formula  symmetry  functional  result
LuHf4N5  I4/m  r²SCAN, intrinsic part, bands filled at 300 K  spin Hall conductivity in r2SCAN -31 ħ/e S/cm; spin Hall conductivity in r2SCAN with the spin along its own flow 148 ħ/e S/cm
ZrTi2N4  Cmcm  r²SCAN, intrinsic part, bands filled at 300 K  spin Hall conductivity in r2SCAN 1 ħ/e S/cm; spin Hall conductivity in r2SCAN with the spin along its own flow 1 ħ/e S/cm
BaZnBiAs  I4/mmm  r²SCAN, intrinsic part, bands filled at 300 K  spin Hall conductivity in r2SCAN -67 ħ/e S/cm; spin Hall conductivity in r2SCAN with the spin along its own flow 203 ħ/e S/cm
Y10Ge3Bi3  P-62m  r²SCAN, intrinsic part, bands filled at 300 K  spin Hall conductivity in r2SCAN -88 ħ/e S/cm
MgAg5  Cmmm  r²SCAN, intrinsic part, bands filled at 300 K  spin Hall conductivity in r2SCAN 99 ħ/e S/cm; spin Hall conductivity in r2SCAN with the spin along its own flow 49 ħ/e S/cm
HfNiBi  F-43m  r²SCAN, intrinsic part, bands filled at 300 K  spin Hall conductivity in r2SCAN -84 ħ/e S/cm; spin Hall conductivity in r2SCAN with the spin along its own flow 0 ħ/e S/cm
CdSb2  P-3m1  r²SCAN, intrinsic part, bands filled at 300 K  spin Hall conductivity in r2SCAN 448 ħ/e S/cm; spin Hall conductivity in r2SCAN with the spin along its own flow 186 ħ/e S/cm
CuIn2AsTe2  I-4m2  r²SCAN, intrinsic part, bands filled at 300 K  spin Hall conductivity in r2SCAN 3 ħ/e S/cm; spin Hall conductivity in r2SCAN with the spin along its own flow 5 ħ/e S/cm
Y2PdSb2  P-4m2  r²SCAN, intrinsic part, bands filled at 300 K  spin Hall conductivity in r2SCAN 166 ħ/e S/cm; spin Hall conductivity in r2SCAN with the spin along its own flow 28 ħ/e S/cm
MgSn2Bi2  Cmc21  r²SCAN, intrinsic part, bands filled at 300 K  spin Hall conductivity in r2SCAN 377 ħ/e S/cm; spin Hall conductivity in r2SCAN with the spin along its own flow 56 ħ/e S/cm